Formula	Case	Functional	Remark	C_Q (e²qQ/h) of ¹⁷O [MHz]
amorphous-phase InGaZnO₄	O atom (bonded to 3 In and 1 Zn; 3.42 Å from the defect) at an O vacancy holding one H (charge -1; as H on metal; the missing O was bonded to 2 Ga and 1 Zn; nearest metals Ga at 1.6 Å, Zn at 1.6 Å, Ga at 1.9 Å, Zn at 3.6 Å and Ga at 3.8 Å)	LAK on r2SCAN geometries	such values missed their lab check; a learned potential made the glass; metals trap two of the electrons, and in HSE06 such forms are almost never as stable as charge +1; includes a lasting rearrangement of the glass	-1.91